{"compound": "dialuminum monoxide (Al2O)", "space_group": "No. 141", "method": "DFT-LDA", "remark": "doubtful: it includes the strain energy of another functional's geometry", "ΔE_f [eV atom⁻¹]": -1.4}
{"compound": "ScBi2SeS3Cl", "space_group": "No. 8", "system": "+1.5% biaxial strain parallel to (001)", "method": "r2SCAN meta-GGA", "average volume per atom [Å³ per atom]": 25}
{"compound": "Ge2Si11C", "space_group": "No. 44", "system": "at 6 GPa", "method": "SCAN+rVV10", "DOS within ~0.4 eV of E_F [states/eV per atom]": 0.046}
{"compound": "silver bismuth ditelluride (AgBiTe2)", "space_group": "No. 160", "method": "PET-MAD-S 1.6 (machine-learned potential)", "remark": "without LO-TO splitting", "highest Γ-point phonon frequency [1/cm]": 141}